Calculated properties

| crystal | space group | system | method | remark | cleavage energy [J/m2] |
|---|---|---|---|---|---|
| 2H-tantalum(IV) sulfide | - | 2D sheet, 4 ML | PBE+D3(BJ) | - | 0.60 |
| MoTe2 | P21/m | sheet, 2 layers | PBE+D3(BJ) | - | 0.61 |
| magnesium tin oxide (MgSn<sub>3</sub>O<sub>4</sub>) | I4mm | 2D sheet, 1 monolayer | MACE-MPA-0+D3(BJ) (machine-learned potential) | - | 0.56 |
| BiSbSTe<sub>2</sub> | R3m | 2D sheet, 3 ML | PBE+D3(BJ) | - | 0.46 |
| WS<sub>2</sub> (tungsten disulphide) | P6<sub>3</sub>/mmc | 2D sheet, 1 monolayer | MACE-MPA-0+D3(BJ) (machine-learned potential) | - | 0.54 |
| Sb<sub>4</sub>SeTe<sub>5</sub> | C2/m | 2D sheet, 1 monolayer | r2SCAN+D3(BJ) | - | 0.33 |
| hafnium zirconium sulfide (Hf<sub>2</sub>ZrS<sub>6</sub>) | C2/m | 2D sheet, 1 monolayer | PBE+D3(BJ) | - | 0.40 |
| AlSe (aluminum monoselenide) | C2/m | 2D sheet, 1 monolayer | r2SCAN+D3(BJ) | - | 0.22 |
| Mg2ZnCl6 | C2/m | sheet, 2 layers | PET-OMat-S+D3(BJ) (machine-learned potential) | - | 0.21 |
| Pt<sub>3</sub>Se<sub>5</sub>S | R3 | 2D sheet, 1 monolayer | PBE+D3(BJ) | - | 0.64 |
| ZrSnS<sub>2</sub>Se<sub>2</sub> | P2/m | 2D sheet, 2 ML | PBE+D3(BJ) | - | 0.40 |
| GaS | R-3m | sheet, 1 layer | DFT-LDA | doubtful: it includes the strain energy of another functional's geometry | 0.15 |
| ZrSSe | P-3m1 | 2D sheet, 2 ML | DFT-LDA | - | 0.20 |
| Ge<sub>2</sub>Sb<sub>4</sub>SeTe<sub>7</sub> | Cm | 2D sheet, 2 ML | rVV10 | - | 0.47 |
| SnSSe | P3m1 | 2D sheet, 1 monolayer | PBE+D3(BJ) | - | 0.34 |
| molybdenum rhenium sulfide (MoReS<sub>4</sub>) | Pm | 2D sheet, 2 ML | r2SCAN+D3(BJ) | - | 0.49 |
| C (carbon) | R-3m | 2D sheet, 2 ML | DFT-LDA | - | 0.20 |
| δ-gallium(II) selenide | - | 2D sheet, 1 monolayer | SevenNet-0+D3(BJ) (machine-learned potential) | - | 0.31 |
| WTeSe | Pm | 2D sheet, 2 ML | PBE+D3(BJ) | - | 0.65 |
| GeCrTe<sub>3</sub> | R-3 | 2D sheet, 1 monolayer | PET-OMat-S+D3(BJ) (machine-learned potential) | - | 0.43 |
| ZrTe<sub>2</sub> (zirconium ditelluride) | P-3m1 | 2D sheet, 2 ML | PBE+D3(BJ) | - | 0.60 |
| WO<sub>2</sub>F<sub>2</sub> (tungsten difluoride dioxide) | Cmcm | 2D sheet, 2 ML | rev-vdW-DF2 | - | 0.28 |
| WReS3Te | P21/m | sheet, 1 layer | r2SCAN+rVV10 | - | 0.37 |
| tin hafnium oxide (SnHfO<sub>3</sub>) | R-3 | 2D sheet, 2 ML | r2SCAN+rVV10 | - | 0.25 |
| CdI2-type ferrous iodide | - | 2D sheet, 2 ML | DFT-LDA | - | 0.22 |
| zinc tin bromide (ZnSnBr<sub>6</sub>) | R3 | 2D sheet, 1 monolayer | PBE+D3(BJ) | - | 0.20 |
| BiSbTe3 | R3m | sheet, 1 layer | PBE+D3(BJ) | - | 0.46 |
| iron nickel iodide (FeNiI<sub>4</sub>) | P2<sub>1</sub>/m | 2D sheet, 1 monolayer | rVV10 | - | 0.30 |
| 3R-MoSSe | R3m | sheet, 2 layers | PBE+D3(BJ) | - | 0.61 |
| Ti<sub>2</sub>N<sub>2</sub>ClBr | R3m | 2D sheet, 1 monolayer | PET-OMat-S+D3(BJ) (machine-learned potential) | - | 0.35 |
| BiSbSe<sub>3</sub> | R3m | 2D sheet, 2 ML | PET-OMat-S+D3(BJ) (machine-learned potential) | - | 0.37 |
| WMoS2Te2 | Pm | sheet, 1 layer | PBE+D3(BJ) | - | 0.53 |